{"compound": "BeP4Si2Zn", "space_group": "I-4", "method": "strained cells' stresses (r²SCAN)", "P-wave modulus (AMSET input) [GPa]": 186}
{"compound": "Mg5STe4", "space_group": "I-4m2", "method": "strained cells' stresses (r²SCAN+rVV10)", "P-wave modulus (AMSET input) [GPa]": 60}
{"compound": "BeCu2Se4Sn", "space_group": "I-4", "method": "strained cells' stresses (r²SCAN)", "P-wave modulus (AMSET input) [GPa]": 110}
{"compound": "GeHgN2", "space_group": "Pna2_1", "method": "strained cells' stresses (r²SCAN)", "P-wave modulus (AMSET input) [GPa]": 249}
{"compound": "AgAlCdTe3", "space_group": "I-42d", "system": "temperature: 600, bands: hse06, carriers: electrons, doping: 19", "method": "strained cells' stresses (r²SCAN+rVV10)", "P-wave modulus (AMSET input) [GPa]": 68}
{"compound": "Ag2CaTe2", "space_group": "P-3m1", "method": "strained cells' stresses (r²SCAN)", "P-wave modulus (AMSET input) [GPa]": 67}
{"compound": "Sb2Te3", "space_group": "Pnma", "method": "strained cells' stresses (r²SCAN+rVV10)", "P-wave modulus (AMSET input) [GPa]": 36}
{"compound": "chalcopyrite AgInS2", "space_group": "I-42d", "method": "strained cells' stresses (r²SCAN)", "P-wave modulus (AMSET input) [GPa]": 79}